formula & system & method & remark & result \\
\hline
Pt/ML-WS2 (single adatom) at 3% biaxial tension & - & rev-vdW-DF2 & the same calculation in r2SCAN+rVV10 missed its lab check on barriers & hopping diffusion barrier in the easiest direction 0.648 eV \\
GaAs (gallium arsenide) & Si–O defect pair (Si_Ga–O_As), charge -1, spin 1/2, about Cs symmetry, nucleus: O with 1 Si at 1.60 Å and 1 Ga at 1.95 Å, part of the defect, 2.95 Å from the atom with the most spin & HSE06 & this charge is never the stable one; rough, as it's sensitive to the k-mesh & principal ¹⁷O hyperfine value (smallest in size) -0.21 MHz; principal ¹⁷O hyperfine value (middle in size) -1.11 MHz; principal ¹⁷O hyperfine value (largest in size) -7.64 MHz; core-polarization part of the isotropic ¹⁷O hyperfine coupling 2.21 MHz \\